First-principles data

rhombohedral Ag3Al (2-1-13) (R3) was studied in r²SCAN, where its surface energy equals 1.17 J/m².
Na6CrF12 (P-1) was studied in r²SCAN, where its shear modulus equals 11 GPa and its Young's modulus equals 29 GPa.
Within r2SCAN+U+rVV10, orthorhombic CaMoO3 is found to have a density of 5.14 g/cm³ and an energy above competing phases of 6 meV/atom. In the lab, it shows a density of 5.171 g/cm³ (perovskite type, X-ray cell volume).
orthorhombic BaCu3O4 (Cmmm) was studied in r2SCAN+U, where its net moment equals 0.00 μB per atom.